Relaxed structures from a DFT study of these cases:
- P on Si's site with added H near the interface of Si3N4 on Si(001)
- P on Si's site near the interface of Si3N4 on Si(001)

They can include metastable forms and reference structures, such as a clean host or a free molecule. Learned potentials proposed many of the starting structures, and made any amorphous part.

A periodic cell (H19N72PSi162, charge -2), relaxed in r2SCAN:
254
Lattice="11.5491 0 0 0 11.5491 0 0.5542 0.4135 28.1478" pbc="T T T"
N 11.399 5.041 0.072
Si 6.569 8.96 0.051
N 6.557 10.648 0.11
H 0.143 5.983 0.303
N 4.04 3.949 0.452
N 4.162 0.227 0.562
Si 9.717 0.468 0.801
Si 9.926 4.573 0.979
Si 9.723 8.475 0.976
Si 2.484 3.476 1.145
Si 5.647 3.822 1.198
Si 2.553 11.53 1.238
Si 2.822 7.741 1.322
Si 5.651 11.428 1.41
Si 5.21 7.84 1.535
Si 9.975 2.389 2.212
Si 2.136 5.683 2.345
Si 9.776 6.405 2.375
Si 6.003 1.949 2.541
Si 5.896 5.824 2.508
Si 9.637 10.218 2.479
Si 2.168 9.649 2.572
Si 2.273 1.821 2.697
Si 5.722 9.682 2.918
Si 8.03 2.204 3.696
Si 0.192 6.064 3.701
Si 0.206 2.163 3.784
Si 7.881 6.075 3.775
Si 0.107 9.902 3.766
Si 3.973 5.804 3.891
Si 7.827 9.87 3.943
Si 4.171 1.982 4.014
Si 3.848 9.758 4.214
Si 0.192 4.12 5.116
Si 7.936 4.102 5.121
Si 0.173 7.936 5.14
Si 0.169 0.242 5.195
Si 7.876 0.314 5.181
Si 4.053 3.953 5.302
Si 3.946 7.731 5.338
Si 7.862 7.916 5.254
Si 4.042 0.178 5.439
Si 9.777 0.225 6.549
Si 9.837 4.072 6.523
Si 2.062 0.244 6.63
Si 2.072 4.043 6.575
Si 6.026 4.046 6.564
Si 5.934 7.849 6.61
Si 2.005 7.851 6.632
Si 9.828 7.867 6.565
Si 6.019 0.2 6.668
Si 9.822 2.158 7.912
Si 2.116 9.83 7.888
Si 9.746 9.833 7.874
Si 2.054 2.158 7.987
Si 5.983 2.152 7.975
Si 2.058 5.939 7.982
Si 5.971 5.936 7.966
Si 9.817 5.96 7.952
Si 5.967 9.765 7.975
P 11.706 10.519 8.752
Si 4.021 2.149 9.3
Si 7.921 2.151 9.312
Si 4.016 5.949 9.303
Si 7.887 5.943 9.323
Si 3.999 9.759 9.331
Si 11.694 2.207 9.358
Si 11.714 5.931 9.355
Si 7.89 9.728 9.362
H 11.7 8.935 10.242
Si 4.026 0.177 10.603
Si 7.885 0.179 10.603
Si 11.704 0.249 10.602
Si 4.01 4.054 10.694
Si 7.885 4.053 10.725
Si 4.004 7.826 10.73
Si 11.727 4.078 10.755
Si 7.875 7.8 10.764
Si 11.723 7.622 10.955
Si 5.953 0.206 11.929
Si 9.798 11.616 11.95
Si 2.096 11.694 11.936
Si 9.803 4.041 12.098
Si 2.12 4.054 12.108
Si 5.927 4.069 12.053
Si 5.917 7.806 12.115
Si 9.751 7.697 12.193
Si 2.155 7.751 12.209
Si 9.817 2.012 13.252
Si 2.137 2.057 13.342
Si 5.882 2.107 13.321
Si 2.077 9.813 13.34
Si 5.98 9.85 13.283
Si 9.796 9.716 13.362
Si 5.88 5.885 13.578
Si 9.773 5.849 13.655
Si 2.16 5.869 13.666
Si 7.862 1.99 14.528
Si 11.726 1.998 14.598
Si 4.051 10.005 14.584
Si 7.864 9.716 14.687
Si 11.712 9.76 14.724
Si 4.021 2.167 14.796
Si 7.789 5.803 14.963
Si 11.755 5.899 15.022
Si 4.04 5.895 15.158
Si 7.848 11.695 15.934
Si 4.124 8.2 15.987
Si 11.644 11.705 16.031
Si 4.011 0.261 16.138
Si 7.864 3.704 16.092
Si 11.72 3.763 16.109
Si 7.768 7.845 16.158
Si 11.841 7.962 16.26
Si 3.997 3.776 16.578
H 9.591 9.776 17.178
Si 9.682 0.663 17.29
Si 9.801 3.123 17.287
Si 9.737 8.285 17.314
Si 2.36 8.678 17.402
Si 6.026 11.682 17.394
Si 1.994 11.774 17.407
Si 5.911 8.518 17.477
Si 6.17 3.193 17.641
Si 1.814 3.293 17.732
N 6.066 10.12 18.205
N 2.114 10.239 18.284
N 6.282 1.53 18.467
N 1.631 1.626 18.499
N 2.778 7.436 18.568
H 6.377 6.636 18.792
N 5.671 7.368 18.766
N 9.812 3.982 18.878
N 6.654 4.321 18.947
N 1.345 4.516 18.946
H 11.587 7.172 18.919
H 6.813 10.084 18.909
N 4.026 5.098 19.444
Si 4.187 6.831 19.415
Si 9.928 11.147 19.402
N 11.131 9.881 19.461
Si 1.36 7.33 19.551
Si 9.823 8.703 19.614
Si 8.232 4.056 19.666
Si 11.338 4.239 19.755
Si 1.245 10.141 19.805
Si 0.783 1.357 20.054
N 8.746 10.068 20.125
N 10.669 0.856 20.244
Si 6.422 1.676 20.214
Si 5.379 4.294 20.185
Si 2.477 4.889 20.263
H 10.05 1.644 20.4
N 7.83 2.61 20.618
N 1.631 8.726 20.57
N 5.112 2.699 20.7
N 0.506 2.916 20.66
N 1.753 6.326 20.828
N 1.589 11.527 20.825
H 4.008 10.249 20.872
N 9.301 7.754 20.993
H 6.14 8.668 21.029
N 8.399 5.042 21.083
N 4.164 7.168 21.194
N 10.959 5.063 21.267
N 5.999 0.556 21.506
Si 2.586 7.718 21.539
H 6.525 5.786 21.602
Si 8.356 9.21 21.599
N 5.79 5.093 21.667
Si 9.601 6.143 21.679
N 6.628 9.211 21.74
N 3.098 4.367 21.813
N 3.995 10.391 21.884
Si 11.255 3.484 22.042
Si 8.304 3.583 21.991
Si 4.893 1.791 22.154
Si 4.294 5.697 22.21
Si 2.659 11.467 22.233
Si 5.708 10.567 22.29
N 3.179 1.569 22.366
N 9.791 2.776 22.381
H 11.605 8.757 22.477
Si 2.511 3.102 22.834
H 11.036 11.57 22.795
N 11.318 7.974 23.054
N 2.422 8.075 23.125
N 0.827 3.039 23.215
N 8.973 9.537 23.229
N 9.299 6.413 23.414
N 7.997 3.805 23.705
N 8.231 0.942 23.848
N 5.45 2.034 23.81
Si 9.826 8.083 23.829
N 2.109 10.834 23.812
N 10.902 11.521 23.806
Si 9.112 2.412 23.901
N 4.224 5.944 23.912
Si 1.112 7.43 23.939
N 6.061 10.822 23.998
N 1.362 5.786 24.087
H 4.45 7.923 24.232
Si 9.238 11.079 24.173
Si 2.68 9.244 24.325
Si 6.596 0.881 24.438
N 3.088 3.527 24.372
H 0.602 5.271 24.522
Si 8.398 5.324 24.473
Si 2.831 5.202 24.74
N 4.316 8.82 24.689
Si 11.99 2.741 24.838
Si 0.808 11.538 24.774
N 7.048 6.299 24.874
Si 5.502 5.639 25.012
N 10.283 2.508 25.07
Si 4.474 2.795 25.065
N 1.414 8.431 25.334
Si 5.573 9.768 25.285
N 1.304 1.485 25.526
N 10.104 8.398 25.552
N 5.243 4.14 25.784
N 8.817 10.838 25.846
N 11.952 4.083 25.896
N 9.126 4.889 26
N 11.895 10.715 26.146
N 6.586 1.012 26.178
Si 10.311 3.723 26.248
N 3.934 1.728 26.304
N 6.991 8.844 26.262
Si 11.671 9.038 26.268
Si 6.776 7.084 26.431
Si 8.824 9.227 26.351
N 2.817 5.347 26.476
N 4.754 10.581 26.509
N 5.2 6.523 26.557
Si 2.316 1.72 26.936
Si 5.046 0.633 26.997
H 4.064 10.032 27.006
Si 8.012 11.943 27.026
Si 4.445 5.07 27.064
Si 1.421 4.58 27.154
H 10.264 3.26 27.63
Si 8.597 5.099 27.672
N 7.809 6.599 27.664
Si 12.004 11.083 27.828
N 9.05 1.334 27.882
N 2.07 3.188 27.922
H 2.99 8.342 28.039
N 11.609 9.25 28.027
N 2.047 11.889 27.986
H 7.741 3.001 28.089
N 7.41 3.971 28.142
H 8.386 7.33 28.068
N 8.849 9.013 28.059

A periodic cell (H19N72PSi162, charge -1, net moment 1 μB), relaxed in r2SCAN:
254
Lattice="11.5491 0 0 0 11.5491 0 0.5542 0.4135 28.1478" pbc="T T T"
N 6.857 3.558 0
Si 6.567 8.961 0.044
N 11.403 5.041 0.078
N 6.56 10.649 0.115
H 0.128 5.995 0.281
N 4.038 3.955 0.456
N 4.162 0.23 0.566
Si 9.718 0.47 0.797
Si 9.927 4.574 0.975
Si 9.721 8.479 0.973
Si 2.483 3.476 1.142
Si 5.645 3.825 1.198
Si 2.553 11.532 1.238
Si 2.819 7.742 1.323
Si 5.652 11.429 1.409
Si 5.21 7.845 1.536
Si 9.975 2.389 2.209
Si 2.131 5.683 2.344
Si 9.774 6.405 2.374
Si 6.001 1.952 2.541
Si 5.891 5.828 2.51
Si 9.634 10.22 2.479
Si 2.168 9.652 2.575
Si 2.273 1.824 2.699
Si 5.72 9.686 2.921
Si 8.029 2.208 3.694
Si 0.189 6.068 3.701
Si 0.205 2.165 3.783
Si 7.878 6.08 3.775
Si 0.104 9.905 3.764
Si 3.969 5.804 3.892
Si 7.825 9.875 3.946
Si 4.171 1.982 4.018
Si 3.847 9.763 4.216
Si 0.188 4.123 5.115
Si 7.934 4.105 5.118
Si 0.169 7.941 5.138
Si 0.167 0.244 5.192
Si 7.872 0.321 5.18
Si 4.051 3.955 5.301
Si 3.944 7.735 5.334
Si 7.859 7.92 5.252
Si 4.04 0.18 5.443
Si 9.773 0.23 6.547
Si 9.832 4.078 6.523
Si 2.06 0.25 6.632
Si 2.069 4.048 6.572
Si 6.024 4.046 6.562
Si 5.932 7.85 6.608
Si 2.004 7.856 6.629
Si 9.825 7.872 6.564
Si 6.018 0.202 6.672
Si 9.816 2.164 7.914
Si 2.113 9.836 7.892
Si 9.744 9.839 7.874
Si 2.046 2.164 7.987
Si 5.98 2.154 7.978
Si 2.056 5.944 7.979
Si 5.97 5.938 7.965
Si 9.817 5.965 7.954
Si 5.965 9.765 7.976
P 11.701 10.501 8.762
Si 4.014 2.153 9.297
Si 7.915 2.152 9.314
Si 7.887 5.943 9.323
Si 4.014 5.951 9.3
Si 3.999 9.76 9.33
Si 11.688 2.211 9.358
Si 11.715 5.935 9.355
Si 7.888 9.728 9.361
H 11.72 8.941 10.263
Si 4.022 0.179 10.597
Si 7.883 0.179 10.602
Si 11.704 0.248 10.593
Si 4.005 4.058 10.693
Si 7.883 4.056 10.725
Si 4.007 7.825 10.728
Si 11.722 4.083 10.757
Si 7.879 7.799 10.763
Si 11.733 7.619 10.962
Si 5.949 0.206 11.928
Si 9.799 11.612 11.947
Si 2.094 11.691 11.934
Si 9.799 4.043 12.101
Si 2.117 4.053 12.109
Si 5.921 4.07 12.054
Si 5.919 7.808 12.115
Si 2.162 7.744 12.215
Si 9.756 7.695 12.194
Si 9.818 2.01 13.25
Si 2.136 2.054 13.338
Si 5.882 2.107 13.319
Si 2.075 9.811 13.34
Si 5.978 9.851 13.284
Si 9.797 9.713 13.362
Si 5.881 5.887 13.58
Si 9.774 5.848 13.657
Si 2.167 5.863 13.669
Si 7.862 1.986 14.524
Si 11.727 1.995 14.595
Si 4.049 10.002 14.583
Si 7.863 9.714 14.686
Si 11.71 9.755 14.724
Si 4.02 2.164 14.791
Si 7.791 5.801 14.964
Si 11.76 5.894 15.018
Si 4.044 5.889 15.161
Si 7.85 11.694 15.932
Si 4.125 8.199 15.987
Si 11.644 11.702 16.029
Si 4.014 0.26 16.137
Si 7.865 3.698 16.088
Si 11.721 3.758 16.107
Si 7.77 7.842 16.159
Si 11.842 7.957 16.259
Si 4.001 3.772 16.581
H 9.603 9.772 17.155
Si 9.684 0.659 17.29
Si 9.801 3.124 17.288
Si 9.739 8.283 17.315
Si 2.361 8.67 17.404
Si 6.03 11.679 17.396
Si 1.993 11.771 17.407
Si 5.912 8.515 17.477
Si 6.174 3.186 17.646
Si 1.815 3.289 17.735
N 6.072 10.115 18.2
N 2.113 10.235 18.276
N 6.287 1.526 18.467
N 1.631 1.623 18.494
N 2.776 7.428 18.563
H 6.38 6.637 18.796
N 5.668 7.363 18.759
N 9.813 3.981 18.875
N 6.657 4.317 18.942
N 1.346 4.514 18.943
H 11.588 7.169 18.915
H 6.813 10.08 18.911
N 4.027 5.092 19.439
Si 4.186 6.825 19.414
Si 9.929 11.146 19.406
N 11.132 9.88 19.456
Si 1.359 7.324 19.551
Si 9.823 8.703 19.616
Si 8.234 4.054 19.668
Si 11.339 4.237 19.755
Si 1.246 10.138 19.803
Si 0.784 1.355 20.056
N 8.747 10.068 20.125
N 10.67 0.857 20.24
Si 6.426 1.673 20.218
Si 5.38 4.29 20.184
Si 2.479 4.884 20.264
H 10.05 1.642 20.409
N 7.833 2.609 20.617
N 1.634 8.723 20.565
N 5.114 2.695 20.698
N 0.509 2.915 20.659
N 1.754 6.322 20.827
N 1.592 11.525 20.82
H 4.01 10.247 20.873
N 9.301 7.753 20.991
H 6.135 8.659 21.039
N 8.401 5.041 21.082
N 4.165 7.165 21.191
N 10.96 5.061 21.265
N 6.001 0.554 21.508
Si 2.587 7.716 21.538
H 6.528 5.784 21.599
Si 8.355 9.209 21.601
N 5.792 5.091 21.663
Si 9.603 6.143 21.679
N 6.628 9.209 21.742
N 3.102 4.364 21.812
N 3.997 10.389 21.884
Si 11.257 3.483 22.043
Si 8.306 3.583 21.992
Si 4.893 1.79 22.154
Si 4.296 5.695 22.209
Si 2.661 11.466 22.233
Si 5.709 10.566 22.293
N 3.179 1.568 22.365
N 9.792 2.775 22.381
H 11.605 8.764 22.485
Si 2.513 3.101 22.835
H 11.036 11.569 22.797
N 11.318 7.974 23.052
N 2.422 8.075 23.123
N 0.829 3.038 23.215
N 8.973 9.537 23.23
N 9.3 6.413 23.414
N 7.998 3.806 23.705
N 5.45 2.034 23.811
Si 9.827 8.082 23.829
N 2.109 10.834 23.811
N 10.903 11.522 23.807
N 8.231 0.942 23.85
Si 9.113 2.412 23.902
N 4.226 5.944 23.911
Si 1.112 7.43 23.938
N 6.06 10.822 24
N 1.363 5.786 24.084
H 4.45 7.924 24.236
Si 9.238 11.08 24.174
Si 2.679 9.244 24.324
Si 6.596 0.881 24.438
N 3.089 3.527 24.373
H 0.602 5.27 24.516
Si 8.399 5.325 24.473
Si 2.832 5.202 24.739
N 4.314 8.821 24.692
Si 11.99 2.742 24.838
Si 0.809 11.539 24.774
N 7.05 6.301 24.877
Si 5.503 5.64 25.013
N 10.284 2.509 25.072
Si 4.475 2.797 25.066
N 1.414 8.431 25.333
Si 5.57 9.77 25.287
N 1.303 1.486 25.529
N 10.105 8.398 25.553
N 5.244 4.142 25.787
N 8.819 10.84 25.849
N 11.952 4.085 25.896
N 9.126 4.891 26.002
N 11.898 10.715 26.146
N 6.585 1.012 26.181
Si 10.312 3.725 26.247
N 3.934 1.731 26.308
N 6.991 8.846 26.27
Si 11.671 9.038 26.267
Si 6.776 7.083 26.433
Si 8.826 9.229 26.352
N 2.817 5.347 26.476
N 4.755 10.582 26.516
N 5.2 6.525 26.558
Si 2.315 1.722 26.937
Si 5.046 0.635 26.997
H 4.054 10.037 27.001
Si 8.012 11.944 27.026
Si 4.444 5.073 27.063
Si 1.421 4.583 27.153
H 10.266 3.265 27.631
Si 8.595 5.099 27.671
N 7.806 6.598 27.672
Si 12.005 11.083 27.826
N 9.047 1.337 27.887
N 2.067 3.191 27.926
H 2.987 8.341 28.04
N 11.609 9.252 28.029
N 2.045 11.891 27.99
H 7.741 3.001 28.095
H 8.389 7.33 28.067
N 8.848 9.013 28.061

A periodic cell (H19N72PSi162), relaxed in r2SCAN:
254
Lattice="11.5491 0 0 0 11.5491 0 0.5542 0.4135 28.1478" pbc="T T T"
N 6.863 3.525 0.033
Si 6.563 8.945 0.038
N 11.402 5.024 0.093
N 6.559 10.634 0.121
H 0.106 5.988 0.271
N 4.039 3.929 0.465
N 4.159 0.219 0.571
Si 9.715 0.456 0.795
Si 9.921 4.554 0.975
Si 9.718 8.466 0.967
Si 2.481 3.454 1.143
Si 5.64 3.792 1.216
Si 2.55 11.515 1.233
Si 2.815 7.717 1.322
Si 5.647 11.408 1.41
Si 5.211 7.826 1.541
Si 9.964 2.366 2.215
Si 2.124 5.657 2.34
Si 9.766 6.385 2.372
Si 5.881 5.802 2.512
Si 9.628 10.202 2.479
Si 5.989 1.909 2.581
Si 2.163 9.63 2.569
Si 2.266 1.799 2.702
Si 5.714 9.67 2.926
Si 8.034 2.156 3.726
Si 0.181 6.041 3.694
Si 0.199 2.148 3.782
Si 7.872 6.04 3.771
Si 0.098 9.877 3.758
Si 3.959 5.762 3.89
Si 7.823 9.842 3.95
Si 4.139 1.922 4.059
Si 3.837 9.726 4.216
Si 0.18 4.101 5.115
Si 7.931 4.07 5.12
Si 0.164 7.915 5.125
Si 0.162 0.221 5.18
Si 7.886 0.261 5.226
Si 7.844 7.88 5.237
Si 4.036 3.918 5.307
Si 3.947 7.696 5.319
Si 3.997 0.108 5.497
Si 9.829 4.036 6.525
Si 9.81 7.823 6.536
Si 9.813 0.195 6.591
Si 2.054 4.011 6.576
Si 6.016 4.029 6.554
Si 2.007 7.82 6.605
Si 5.926 7.834 6.601
Si 1.997 0.218 6.685
Si 6.006 0.187 6.685
Si 9.843 2.138 7.945
Si 9.816 5.929 7.94
Si 2.052 9.762 7.935
Si 9.792 9.754 7.895
Si 2.002 2.143 8.02
Si 5.973 2.151 7.977
Si 2.045 5.916 7.965
Si 5.965 5.926 7.957
Si 5.963 9.756 7.97
P 11.692 9.697 9.231
Si 4.002 2.16 9.285
Si 7.911 2.153 9.305
Si 7.886 5.943 9.308
Si 11.709 5.924 9.35
Si 4.006 5.955 9.282
Si 7.889 9.74 9.347
Si 3.999 9.779 9.321
Si 11.681 1.986 9.428
Si 4.031 0.204 10.595
Si 7.877 0.196 10.597
Si 11.716 4.006 10.723
Si 3.996 4.071 10.68
Si 7.882 4.063 10.713
Si 4.019 7.842 10.697
Si 7.868 7.814 10.736
Si 11.728 7.869 10.73
Si 11.724 11.413 10.822
H 0.255 9.993 11.685
Si 5.953 0.218 11.925
Si 2.171 0.238 11.997
Si 5.915 4.086 12.039
Si 9.735 11.68 11.996
Si 2.102 4.096 12.087
Si 9.806 4.081 12.08
Si 5.918 7.837 12.102
Si 9.791 7.821 12.097
Si 2.128 7.866 12.111
Si 5.888 2.129 13.312
Si 9.81 2.08 13.264
Si 2.087 9.877 13.333
Si 5.976 9.872 13.289
Si 2.163 2.14 13.362
Si 9.775 9.772 13.372
Si 2.137 5.95 13.582
Si 5.883 5.916 13.555
Si 9.813 5.934 13.571
Si 7.86 2.023 14.53
Si 11.736 2.029 14.589
Si 4.05 10.018 14.587
Si 7.855 9.73 14.696
Si 11.709 9.791 14.703
Si 4.038 2.201 14.8
Si 7.818 5.855 14.909
Si 11.766 5.939 14.978
Si 4.026 5.937 15.108
Si 7.851 11.722 15.925
Si 4.135 8.222 15.986
Si 11.648 11.73 16.019
Si 4.021 0.284 16.13
Si 7.874 3.749 16.072
Si 11.724 3.8 16.09
Si 7.768 7.861 16.16
Si 11.845 7.992 16.24
Si 4.005 3.817 16.574
H 9.607 9.791 17.135
Si 9.687 0.685 17.281
Si 9.804 3.161 17.277
Si 9.745 8.302 17.306
Si 2.365 8.684 17.398
Si 6.033 11.708 17.39
Si 1.998 11.793 17.399
Si 5.914 8.532 17.481
Si 6.179 3.229 17.641
Si 1.815 3.316 17.729
N 6.083 10.14 18.186
N 2.116 10.252 18.261
N 1.633 1.647 18.48
N 6.286 1.56 18.454
N 2.777 7.439 18.555
H 6.395 6.683 18.836
N 5.666 7.388 18.766
N 9.815 4.003 18.869
N 6.661 4.343 18.945
N 1.347 4.532 18.939
H 11.589 7.186 18.902
H 6.819 10.106 18.904
N 4.028 5.106 19.44
Si 4.186 6.839 19.416
N 11.136 9.893 19.441
Si 9.932 11.159 19.399
Si 1.36 7.337 19.544
Si 9.828 8.715 19.613
Si 8.237 4.071 19.668
Si 11.341 4.253 19.756
Si 1.249 10.152 19.792
Si 0.789 1.371 20.047
N 8.754 10.079 20.122
N 10.676 0.873 20.225
Si 6.426 1.691 20.212
Si 5.382 4.308 20.189
Si 2.479 4.897 20.265
H 10.054 1.656 20.397
N 7.837 2.621 20.609
N 1.636 8.737 20.555
N 5.117 2.711 20.699
N 0.514 2.929 20.654
N 1.751 6.335 20.821
N 1.597 11.539 20.808
H 4.009 10.252 20.87
N 9.305 7.762 20.986
H 6.14 8.673 21.024
N 8.402 5.05 21.084
N 4.162 7.176 21.193
N 10.961 5.069 21.268
N 6.001 0.564 21.5
Si 2.584 7.727 21.534
H 6.525 5.801 21.609
Si 8.357 9.217 21.598
N 5.791 5.106 21.669
Si 9.605 6.151 21.68
N 6.63 9.219 21.733
N 3.099 4.376 21.814
N 3.997 10.397 21.881
Si 11.257 3.488 22.041
Si 8.309 3.589 21.989
Si 4.895 1.797 22.152
Si 4.293 5.706 22.215
Si 2.661 11.475 22.227
Si 5.71 10.573 22.286
N 3.18 1.576 22.36
N 9.793 2.776 22.378
H 11.601 8.761 22.485
Si 2.513 3.107 22.834
H 11.031 11.567 22.797
N 11.314 7.97 23.05
N 2.417 8.079 23.12
N 0.828 3.039 23.214
N 8.971 9.537 23.231
N 9.295 6.415 23.417
N 7.998 3.805 23.703
N 5.448 2.032 23.813
Si 9.823 8.082 23.829
N 2.106 10.838 23.806
N 10.899 11.52 23.808
N 8.229 0.941 23.854
Si 9.112 2.411 23.898
N 4.223 5.945 23.92
Si 1.11 7.429 23.936
N 6.059 10.821 23.998
N 1.362 5.786 24.092
H 4.443 7.921 24.236
Si 9.235 11.078 24.175
Si 2.676 9.247 24.319
Si 6.594 0.879 24.439
N 3.087 3.526 24.375
H 0.598 5.271 24.52
Si 8.395 5.322 24.475
Si 2.829 5.2 24.746
N 4.309 8.819 24.692
Si 11.989 2.741 24.837
Si 0.805 11.537 24.771
N 7.046 6.296 24.885
Si 5.499 5.635 25.019
N 10.282 2.507 25.069
Si 4.472 2.792 25.066
N 1.413 8.431 25.331
Si 5.565 9.768 25.282
N 1.298 1.483 25.531
N 10.103 8.392 25.554
N 5.244 4.134 25.792
N 11.95 4.081 25.901
N 8.816 10.833 25.853
N 9.115 4.879 26.01
N 11.892 10.712 26.145
N 6.582 1.004 26.185
Si 10.309 3.719 26.247
N 3.93 1.727 26.312
N 6.989 8.835 26.28
Si 11.668 9.033 26.262
Si 6.773 7.071 26.443
Si 8.825 9.221 26.352
N 2.817 5.333 26.488
N 4.756 10.575 26.519
N 5.197 6.514 26.572
Si 2.311 1.713 26.936
Si 5.042 0.63 26.997
H 4.043 10.033 26.988
Si 8.006 11.934 27.028
Si 4.446 5.057 27.071
Si 1.419 4.571 27.158
H 10.264 3.252 27.631
Si 8.584 5.078 27.678
N 7.793 6.578 27.69
Si 12.001 11.074 27.822
N 9.036 1.326 27.898
N 2.059 3.176 27.936
H 2.987 8.315 28.039
N 11.607 9.245 28.029
N 2.041 11.879 27.991
H 7.757 2.971 28.125
H 8.39 7.307 28.072
N 8.846 8.997 28.062
